First-principles data

## Ni2Pd4Ge3 (Amm2)
DFT-r2SCAN results
computed Eg: 0.00 eV

## GaBNP (C2/m, No. 12), two-dimensional structure, 1 layer thick
HISS+SOC results
computed Eg: 2.60 eV

## (0 1 0) MgCd5Te6 surface (Cm, No. 8), 13.7 Å slab
vdW-DF2 results
computed Eg: 1.19 eV

## SrRh2Ga2 (Fddd), (010) surface, 7.8 Å film
DFT-PBEsol results
computed Eg: 0.00 eV

## (1 0 1) ScHf4Rh5 surface (P4/mmm, No. 123), 9.5 Å slab
DFT-HSE06 results
computed Eg: 0.00 eV

## MnAu6Cd2 (C2/m)
DFT-HSE06 results
remark: not the ground state
computed Eg: 0.00 eV

## (0 0 1) Fe5Ni6Ge surface (Immm, No. 71), 15.7 Å slab
DFT-HSE06 results
computed Eg: 0.00 eV

## (1 1 0) ordered NaCl0.8Br0.2 surface (C2/m, No. 12), 3.8 Å slab
r²SCAN+D4 results
computed Eg: 4.82 eV

## Pd7CuP2 (I4/mmm), (100) surface, 3.9 Å film
BEEF-vdW results
computed Eg: 0.00 eV

## Cs4Pb4I7Cl5 (Pm, No. 6)
DFT-HSE06 results
computed Eg: 3.33 eV

## Ba2Mg5Si3 (P4mm)
DFT-HSE06 results
computed Eg: 0.00 eV

## (0 1 0) Cd5SSe2Te2 surface (Cm, No. 8), 6.6 Å slab
DFT-HSE06 results
computed Eg: 2.28 eV